DFT results

Task: estimate the MACE-MPA-0 (machine-learned potential) result for Nb3Ag2 [I4/mmm].
Answer: frequency of the lowest Γ-point optical mode (negative values denote imaginary frequencies) 94.14 1/cm

Q: What does DFT (PBEsol) give for Ag2Sc4BiAsSe4 [C222]?
A: The frequency of the highest optical mode at Γ in the computed cell is 275.4 1/cm and the mixing enthalpy with respect to I-4m2 AgSc2AsSe2 and I-4m2 AgSc2BiSe2 is 0.229 meV per atom.

Q: What does DFT-LDA give for Sc4Ru [I4/m]?
A: The calculated electronic band gap is 0.00 eV.

Task: estimate the DFT-LDA result for CsNaS2 [Imm2].
Answer: frequency of the lowest Γ-point optical mode (negative values denote imaginary frequencies) 84.31 1/cm

Q: What does r2SCAN meta-GGA give for SnGeSe4 [P-42c]?
A: The hole effective mass (harmonic mean over directions) is 0.431 m₀.

Q: What does HSE06 hybrid DFT give for Tl2SnSTe2 [P3m1]?
A: The mean atomic volume is 30.5 Å³ per atom.

Task: estimate the r2SCAN+rVV10 result for HgZn4S4Se [Imm2].
Answer: calculated electronic band gap 1.47 eV

Task: estimate the GLLB-SC result for Bi2S2Te [C2/m] (-0.75% uniaxial strain along [100]).
Answer: calculated electronic band gap 2.27 eV

Q: What does r2SCAN meta-GGA give for Ga2AlP2As [I-4m2] (at 2 GPa)?
A: The frequency of the lowest Γ-point optical mode (negative values denote imaginary frequencies) is 90.42 1/cm, the average κ_L at 300 K is 35.34 W/m-K, the κ_L perpendicular to c at 300 K is 39.25 W/m-K and the average lattice thermal conductivity of the isotopically pure crystal at 300 K is 35.98 W/m-K.

Task: estimate the PET-OMat-S (machine-learned potential) result for Hf2NbSn [P4/mmm].
Answer: G_Hill 47.15 GPa, modulus of elasticity (Hill average) 125.1 GPa, elastic stiffness coefficient c11 158.8 GPa, elastic stiffness coefficient c12 130.6 GPa, elastic stiffness coefficient c13 73.38 GPa and elastic stiffness coefficient c33 211.4 GPa

Q: What does SevenNet-l3i5 (machine-learned potential) give for PdIrGeSi [Cmmm] (remark: doubtful: it relaxed to a cell whose proportions differ from the given one's by over 8%)?
A: The formation energy per atom is -0.36 eV atom⁻¹.

Task: estimate the DFT (PBEsol) result for Ru3Cu [Pmmm].
Answer: bulk resistivity at room temperature 21.1 μΩ cm

Q: What does MACE-MPA-0 (machine-learned potential) give for FeB2 [R-3m]?
A: The formation energy per atom is -0.22 eV atom⁻¹.

Q: What does r2SCAN meta-GGA give for Ba2SrSb2AsP3 [Cm]?
A: The mean atomic volume is 29.4 Å³ per atom.

Q: What does DFT (PBEsol) give for TlPS2Se2 [C2] (remark: doubtful)?
A: The effective mass of electrons is 0.19 m₀.

Q: What does DFT (PBEsol) give for Ba2SrSO6 [Fm-3m]?
A: The calculated electronic band gap is 3.63 eV.

Task: estimate the PET-OMat-S (machine-learned potential) result for Ga2S2Se [Cc].
Answer: formation energy per atom -0.64 eV atom⁻¹

Q: What does HSE06 hybrid DFT give for CaF2-type NiSi2 (remark: doubtful: it includes the strain energy of another functional's geometry)?
A: The formation energy per atom is -0.35 eV atom⁻¹.
Measurements on it find a formation enthalpy of -20.85 kcal/mol (298 K).

Task: estimate the WC result for YCu4Ga2 [I4/mmm] (on the lattice of YCu4Al2).
Answer: electronic DOS in a window of about ±0.2 eV centered on the Fermi energy 0.342 states/eV per atom

Task: estimate the SevenNet-l3i5 (machine-learned potential) result for PdC2 [Pa-3].
Answer: G_Hill 37.13 GPa, modulus of elasticity (Hill average) 104.1 GPa, elastic stiffness coefficient c11 295.3 GPa, elastic stiffness coefficient c12 118.5 GPa, elastic stiffness coefficient c44 18.90 GPa and Poisson's ratio ν_H in the Hill approximation 0.402

Task: estimate the DFT-LDA result for CaMgHfZrN4 [P2/m].
Answer: formation energy per atom -1.84 eV atom⁻¹

Q: What does PET-OMat-S (machine-learned potential) give for Ag2CdSnS4 [Pm] (+1.5% uniaxial strain along [100])?
A: The mean atomic volume is 25.7 Å³ per atom.

Task: estimate the HSE06 hybrid DFT result for Mg2STe [R3m].
Answer: formation energy per atom -1.22 eV atom⁻¹

Task: estimate the r2SCAN meta-GGA result for SrMgCuGa [R3m].
Answer: formation energy per atom -0.21 eV atom⁻¹

Q: What does PET-OMat-S (machine-learned potential) give for ZrSn2C3 [Imm2]?
A: The frequency of the lowest Γ-point optical mode (negative values denote imaginary frequencies) is 117.4 1/cm, the average κ_L at 300 K is 54.33 W/m-K and the average lattice thermal conductivity of the isotopically pure crystal at 300 K is 72.03 W/m-K.

Q: What does HISS give for WPt2 [Immm] (at 4 GPa)?
A: The calculated electronic band gap is 0.00 eV.

Q: What does DFT (PBEsol) give for LuIn3GaN5 [R3m]?
A: The frequency of the lowest Γ-point optical mode (negative values denote imaginary frequencies) is 44.78 1/cm.

Q: What does PET-OMAD-S (machine-learned potential) give for TaNbAu8 [Cmmm]?
A: The mean atomic volume is 17.0 Å³ per atom.

Q: What does HSE06 hybrid DFT give for Ba2SrSnSe3S [Pm]?
A: The formation energy per atom is -1.79 eV atom⁻¹.

Task: estimate the HSE06 hybrid DFT result for Pb3ZnSe4 [Amm2].
Answer: mean atomic volume 28.4 Å³ per atom

Task: estimate the r2SCAN meta-GGA result for SrMgCu2Zn2 [P-3m1] (on the lattice of SrMgAu2Zn2).
Answer: mean NN distance 2.742 angstrom and avg. NN distance at the Cu site (7 neighbors) 2.703 angstrom

Q: What does DFT (PBEsol) give for YAgO2 [C2/m] (remark: doubtful: it relaxed to a cell whose proportions differ from the given one's by over 8%)?
A: The mean atomic volume is 16.1 Å³ per atom.